First-principles data

Compound & Space group & System & Method & Result \\
\hline
Mg3 O4 Zn1 & P4/mmm, No. 123 & - & r2SCAN for the defects, against the other code's G0W0 band edges & p-type doping limit above G0W0's valence-band top 0.69 eV; n-type doping limit below G0W0's conduction-band bottom 1.40 eV \\
LiAlSi2N4 & Pc & neutral N vacancy & r²SCAN & change of the net moment by a vacancy 1 μB \\